First-principles data

Q: What does PET-MAD-S 1.6 (machine-learned potential) give for MgScCuZn (#216)?
A: The volume per atom is 16.7 A^3/atom.